We ran DD-r2SCAN on Pt on Hf's site in HfZrO4 (Pc) (net spin 0 μB at charge -2 and 1 μB at charge -3, in a metastable form at charge -3) (remark: one charge is never the lowest (negative U); such barriers missed their lab check, and real ones can be far lower) and found that its classical barrier for electron capture at charge state -2 (configuration-coordinate diagram) is 0.01 eV and its Marcus barrier for conduction-band electron capture by the -2 charge state is 0.01 eV.
When a free-standing (011) film of 8 cation layers cut from polar orthorhombic (Pca21) HfO2 (polar axis c, with 3 H2O taken up on each face per 37 Å² cell) is calculated with LDA on r2SCAN+rVV10 geometries (remark: not checked against measurements; sensitive to the arrangement of H), the vacuum level difference between the polar faces (positive minus negative) is -2.26 eV.